First-principles data

| compound | symmetry | case | functional | remark | result |
|---|---|---|---|---|---|
| IrH(PF3)4(ads) → Ir(PF3)4(ads) + H(ads) on Ir(111) at a CO precoverage of 5.6 nm⁻² | - | surface cell area 1.61 nm² | harmonic transition-state theory on RPBE//rev-vdW-DF2 | the barrier may be too high, as the path starts above the reactants' lowest state; may be too fast, as any rise to the separated fragments isn't counted | log10 of the reactive uptake coefficient at 300 °C, excluding site blocking by the layer -36.3 |
| interstitial H near the orthorhombic HfO2(100)/amorphous SiO2 interface | - | host a-SiO2, depth from interface 2: 1.0 Å, bonded neighbors: 1 O at q = +1, 1 Hf and 1 Si at q = -1 | DFT-HSE06 | one site in one model; shallow levels aren't counted | favoured charge state with the Fermi level at the valence band edge of orthorhombic HfO2 1 e; lowest-energy charge state with the Fermi level at the conduction-band minimum of orthorhombic HfO2 -1 e |
| pristine Ni(111) | - | ordered monolayer of the carboxylic acid C13H23F3O2 (R-COOH → RCOO* + ½ H2, R = 12,12,12-trifluorododecyl), molecules packed at 3.21 per nm², 1 to a cell | rev-vdW-DF2 | not checked against measurements; uncertain by about 0.2 μB | Δμ_spin of the ferromagnetic slab (coated − uncoated) 0.1 μB per molecule |
| clean β-Ga2O3(010) surface | - | Hf atom (bonded to 3 N and C, and to 2 O of the surface) of intact adsorbed HfCp(NMe2)3, coverage 0.73 × 10¹⁴ cm⁻² | HSE06 ΔSCF on r2SCAN+rVV10 geometries | its lab check passed, but had no case like this; the surface is metastable, as it has a lower form; partly dissociated, with a bond stretched by over 18%; its calibration, in a metal, may not carry over; a bond of the surface opens; less sure for a transition metal in a compound | Hf 4f7/2 binding energy (referenced to the vacuum level of the adsorbate-free surface, calibrated to one measured line) 22.53 eV |
| the first transition state in the aqueous cleavage of the Si-As bond of SiH2(OH)-AsH2 (a cluster model of arsenic-doped silicon) by F⁻ with NH4⁺ | - | 3 further explicit waters, etchant at 1 mol/L, its parts already together, associative path; at this point: Si-F forms | B3LYP-D4/C-PCM | - | Si–As(leaving group) distance 2.384 Å; imaginary frequency magnitude 123 1/cm; d(Si–F) of the forming bond 2.156 Å; ∠(incoming group···central atom–leaving group) 83 degrees |
| bare RuAl(110) | - | ordered monolayer of the thiol C6HF5S (R-SH → RS* + ½ H2, R = pentafluorophenyl) | rev-vdW-DF2 | not checked against measurements; r2SCAN+rVV10's magnetism here may be an artefact; a small difference, which magnifies errors; at one density or more, a packing with broken molecules is lower, so the layer may not last | ΔE_rxn per additional molecule for a coverage change from 2.66 to 3.19 nm⁻² (exothermic if negative) -1.9 eV; ΔE_rxn per additional molecule for a coverage change from 3.19 to 3.99 nm⁻² (exothermic if negative) -1.9 eV |
| elementary step MoO2* → MoO* + O* on the Si-terminated (110) surface of Mo3Si at a preadsorbed Si coverage of 14.8 nm⁻² | - | surface cell area 1.35 nm² | RPBE//rev-vdW-DF2 | the surface itself rearranges; an adsorbed state may be short-lived; the layer has a lower arrangement that the search missed; the saddle has no imaginary mode on a rigid slab; a lower path, on which other bonds change too, may exist; the barrier may be too low, as DFT didn't follow the whole path | reverse reaction barrier with respect to separately adsorbed products 1.37 eV |
| reaction of Ta(N(CH3)2)5 with SiH2Cl2 in the gas phase to give TaH(N(CH3)2)4 and SiHCl2N(CH3)2 | - | - | ωB97X-D3(BJ) | - | ΔSTS (298 K, 1 bar, singlet, step 1 of 2, vs. separated reactants) -203.8 J/(mol K); change in zero-point energy from the free reactants to the transition state of step 1 of 2 on the singlet surface 10.3 kJ mol⁻¹ |
| layered hexagonal (held flat) AlN with In on 16.7% of the cation sites and Y on 16.7% of the cation sites | - | stress-free, one quasi-random Al32In8Y8N48 cell | HSE06 on r2SCAN+rVV10 geometries | this method missed its lab check | computed E_gap (counting any defect levels) 2.77 eV |
| RhH(CO)4(ads) on O-precovered Rh(111) with an O areal density of 7.9 × 10^14 cm⁻² | - | surface cell area 1.01 nm² | RPBE//rev-vdW-DF2 | the same calculation in rev-vdW-DF2 missed its lab check on clean surfaces; a ligand is bound by another atom than usual; the layer rearranges into a higher form than its reference, and a lower one may exist; an adsorbed state may be short-lived; it may split as it lands; a bond is so stretched that an adsorbate may be little more than its pieces; the search may have missed a lower arrangement of the layer; it binds differently on the clean surface | change in adsorption energy relative to the clean surface (positive = weaker binding) 2.39 eV |
| amorphous oxide with a metal composition of In:Ga:Zn = 5:1:6 | - | O atom (bonded to 3 In and 1 Zn; 3.33 Å from the defect) at interstitial H (charge -1; as H on metal; nearest metals In at 1.8 Å, In at 1.9 Å, In at 2.8 Å, Ga at 3.1 Å and In at 3.5 Å) | LAK on r2SCAN geometries | such values missed their lab check; a learned potential made the glass; usually not the lowest form at this charge; includes a lasting rearrangement of the glass; the sign means little, as η is near 1 | ¹⁷O quadrupole coupling constant (C_Q) 3.07 MHz |
| gaseous BMe2(Me-amd) | - | name: (N,N'-dimethylacetamidinato)dimethylborane | B2GP-PLYP-D3(BJ)//ωB97X-D3(BJ) | not checked against measurements; the ion is at best metastable; a dipole-bound anion wouldn't show in this basis | adiabatic electron affinity (EA_a) -0.77 eV |
| HCl etching of the In-O bond of the In(OH)2(H2O)-OZn(OH)(H2O)2 cluster (model of an In, Ga, Zn or Sn oxide, e.g. IGZO or ITO) in water | - | 3 extra explicit H2O, [etchant] = 1 M (pre-associated), not the lowest path found, metal first coordinates the incoming group | PBE0-D3(BJ)/SMD//B3LYP-D4 | this method missed its lab check; the metal has fewer neighbors than in many solids, so may react far more easily than its film; the metal may hold too few waters; ωB97M-V's barriers on metals are below measured ones; forms with a further bridge, which can be much lower, were left out | maximum Gibbs energy rise from the reactants or any minimum to a later transition state at 25 °C 25.6 kJ mol⁻¹ |
| a-In-Ga-O (cation ratio In:Ga = 1:1) | - | O atom (bonded to 2 In and 1 Ga at 1.80 to 2.21 Å), quenched structure 8, no defects | r2SCAN with semicore states | such values missed their lab check; a learned potential made the glass; the sign means little, as η is near 1 | ¹⁷O quadrupole coupling constant (C_Q) 4.47 MHz |
| titanium nitride TiN | No. 225 | Cu adatom on the (100) surface, unreconstructed, with the step along [010], on the vicinal (501) surface with terraces 10.5 Å wide, one Cu per 8.4 Å of step, with Cu at the step, bonded to 1 N of the terrace, 1 Ti of the step's edge and 1 Ti of the terrace | DFT-PBEsol | not checked against measurements; on a coarse k-mesh; may be a saddle | energy relative to the most stable step site 1.43 eV |
| H–Ge(100)(2×1) with one Ge–H bond per dimer atom | - | Sn atom (in C6H18N3Sn; bonded to 3 N, and to Ge of the surface) of the adsorbed product of the step Ge-H* + Sn(NMe2)4 → Ge-Sn(NMe2)3* + HNMe2, coverage 0.78 × 10¹⁴ cm⁻² | r2SCAN ΔSCF on r2SCAN+rVV10 geometries | its lab check passed, but had no case like this; its calibration, in a metal, may not carry over; the product may have lower forms | Sn 3d5/2 binding energy (referenced to the vacuum level of the adsorbate-free surface, calibrated to one measured line) 490.13 eV |
| BN | No. 216 | N primary knock-on atom (PKA), 184-atom simulation box at 0 K, individual trajectory at recoil energy 29.7 eV, 4 bonded B neighbours, impulse along [1 0.08 0.09] at 55° to the direction towards one of them, N atom 3.6 Å forward along the recoil axis and 0.5 Å off it | r2SCAN molecular dynamics | - | instantaneous KE of the primary recoil (t = 25.77 fs) 0.36 eV; instantaneous KE of the primary recoil (t = 39.66 fs) 0.68 eV; instantaneous KE of the primary recoil (t = 57.88 fs) 0.41 eV; instantaneous KE of the primary recoil (t = 88.25 fs) 0.42 eV; instantaneous KE of the primary recoil (t = 129.63 fs) 0.08 eV |
| the gas-phase dissociative electron attachment e⁻ + NbF3Cl2 → NbF2Cl2⁻ + F | - | - | CCSD(T)//ωB97X-D3(BJ) | not checked against measurements; a large triples correction; a ground state's spin is unsure | minimum energy thermochemically required for the reaction at 0 K 2.97 eV |
| interstitial H in amorphous In-Sn-Zn-O with an In:Sn:Zn atomic ratio of 3:1:2 | - | simulation cell of 145 atoms, sample ID 2 | HSE06 (relaxed in HSE06) | a learned potential made the glass; not checked against measurements; the RPA puts such levels lower in energy | thermodynamic transition level (+1/-1) below EC (most favorable site per charge state, only hydride configurations at q = -1) -1.12 eV; Ec − E(+1/-1), lowest-energy site for each charge state -0.69 eV |
| the gas-phase ligand exchange Hf(N(CH3)2)4 + SiH2Cl2 → Hf(N(CH3)2)3Cl + SiH2ClN(CH3)2 | - | - | ωB97X-D3(BJ) | - | r_Hf–Cl (new bond in product 1) 2.41 Å; MBO(Hf–Cl) for the new bond in the first product 1.01; net atomic charge of Hf in the first product by Hirshfeld partitioning 0.65 e; r_Si–N (new bond in product 2) 1.70 Å; BO_Mayer(Si–N) of the new bond in product 2 1.21; Hirshfeld charge of the silicon atom in the second product 0.36 e |
| amorphous SiO2 on an amorphous InGaZnO4 substrate | - | In atom (bonded to 4 O at 2.08 to 2.14 Å and 1 Cl at 2.57 Å; bonded to the added Cl; 0.6 Å into the amorphous InGaZnO4 from the interface) at an O vacancy with added Cl (charge +1; 1.5 Å into the amorphous InGaZnO4 from the interface) in a stack | HSE06 ΔSCF | atoms' shifts narrowly missed their lab check; one small model of the interface | In 3d binding energy shift relative to the average inside the defect-free amorphous InGaZnO4 1.82 eV |
| formation of Mo(NH2NH)(OH)Cl3 from MoOCl3 and N2H4 via gas-phase addition | - | - | ωB97M-V//ωB97X-D3(BJ) | - | Eckart tunnelling factor κ at 100 °C for the highest TS 11; Eckart tunnelling factor κ at 200 °C for the highest TS 3.8; Eckart tunnelling factor κ at 300 °C for the highest TS 2.4; Eckart tunnelling factor κ at 400 °C for the highest TS 1.9 |
| hydroxylated m-ZrO2(-111) (4.5 bridging OH nm⁻²) | - | reaction O-H* + AlCl3 → O-AlCl2* + HCl (first ligand exchange), 1.33 nm² supercell | r2SCAN+rVV10 | this method missed its lab check on barriers; no saddle was found | activation energy Ea measured from the adsorbed state 1.56 eV |
| a-In-Zn-O (cation ratio In:Zn = 1:3) | - | Zn atom (bonded to 5 O; 3.67 Å from the defect) at interstitial H (charge -1; as H on metal; nearest metals Zn at 1.6 Å, Zn at 1.9 Å, In at 2.2 Å, Zn at 3.0 Å and Zn at 3.1 Å) | DFT-r2SCAN | such values missed their lab check; a learned potential made the glass; usually not the lowest form at this charge | ⁶⁷Zn quadrupole coupling C_Q (eQV_zz/h) 10.6 MHz; ηQ 0.46 |
| ferroelectric orthorhombic HfO2 | - | fluorine–scandium complex (F(O)–Sc(Hf)), charge -1, spin 1/2, on the O site with 3 Hf at a mean 2.10 Å, about C1 symmetry, nucleus: Sc with 6 O at 2.11 to 2.36 Å and 1 F at 2.14 Å, part of the defect, 3.89 Å from the atom with the most spin | DFT-HSE06 | this charge is never the stable one; the electron may be partly the host's own | Voronoi spin population of the atom 0.007 electrons; d-projected spin magnetization within the atom's PAW sphere 0.006 electrons |
| indium gallium zinc oxide InGaZnO4 | - | O primary knock-on atom (PKA), layered, Ga/Zn-ordered structure, axes b < a < c, bonded to 3 In and 1 Zn, 182-atom cell at 0 K, kicked about 3° off [010], 43° from pointing at a bonded neighbour, on a line that passes 0.2 Å from the O atom 3.3 Å ahead, one trajectory after a recoil of 14.3 eV | r2SCAN molecular dynamics | may be off, as a trajectory didn't conserve energy well | PKA displacement at t = 2.57 fs 0.34 Å; PKA displacement at t = 4.29 fs 0.55 Å; PKA displacement at t = 6.02 fs 0.76 Å; PKA displacement at t = 8.77 fs 1.06 Å; PKA displacement at t = 12.86 fs 1.44 Å; PKA displacement at t = 18.41 fs 1.91 Å |
| SiO2 film on the Si(001) substrate | - | Si atom (bonded to 3 O at 1.63 to 1.65 Å and 1 B at 2.02 Å; bonded to the added B; 0.3 Å into the Si from the interface) at a Si dangling bond (backed by three Si, a model of the Pb1 centre) with B in place of the Si (charge -1; spin moment 1 μB; 1.0 Å into the Si from the interface) in a stack | PBEsol ΔSCF on HSE06 geometries | atoms' shifts narrowly missed their lab check; one small model of the interface; the mean of any spin-split line; the frozen core made Si's shifts 12% too large in test molecules | defect-induced shift in the Si 2p binding energy of the same atom -0.80 eV |
| O at an interstitial site in amorphous Ga-Zn oxide (Ga:Zn = 2:1 at. ratio) | - | at a site where it rests at charge 0 as a peroxide ion, with O bonded to Ga at 1.90 Å, and O bonded to Zn at 2.05 Å, Zn at 2.08 Å, Ga at 2.19 Å, Fermi level at the conduction band minimum, against ½O2 | DD-PBE0 | a learned potential made the glass; not checked against measurements, and a related check on crystals missed; a single hole may be bound too weakly; one site in one model; includes a lasting rearrangement of the glass | formation energy in charge state -1 -0.69 eV |
| a free-standing (010) film of 6 cation layers cut from antipolar orthorhombic (Pbca) Hf0.5Zr0.5O2 | - | indexed on a 10.0 × 5.2 × 5.1 Å cell, Hf and Zr in alternate planes, with 2 × (O replaced by NH) on each face per 51 Å² cell | PBEsol on r2SCAN+rVV10 geometries | not checked against measurements; the bare film is only metastable | ΔE per O → NH substitution vs. the bare slab (NH3 in, H2O out, negative if favorable) 0.782 eV |
| β-ZrF4(100) slab with one ZrF4 unit added | - | reaction Zr(OCH3)4* → Zr(OCH3)4(g) at the added Zr atom (originally bonded to 6 F), 1.54 nm² surface cell | RPBE//r2SCAN+rVV10 | not checked against measurements | etch product desorption energy 0.58 eV |
| 4H-SiC | P63mc | B on Si's site next to Mg on Si's site, 4H polytype, charge 0, spin 3/2, on the quasi-cubic site of Si and the quasi-cubic site of Si, about C1 symmetry, nucleus: C with 1 B at 1.67 Å, 2 Si at 1.88 to 1.89 Å and 1 Mg at 2.12 Å, with the most spin | DD-PBE0 on HSE06 geometries | the ground state is unsure | isotropic ¹³C hyperfine coupling constant 17.0 MHz; ¹³C anisotropic hyperfine parameter b (A∥ = a + 2b) 16.0 MHz; Voronoi spin population of the atom 0.530 electrons |
| Co diffusion along the Σ7 (0001) twist grain boundary in hcp Ru | - | - | DFT-PBEsol | the same calculation in r2SCAN missed its lab check | energy of substitutional Co above the most favourable Co configuration there 0.00 eV; energy of substitutional Co paired with an Ru-site vacancy, relative to the lowest-energy Co state there 2.03 eV |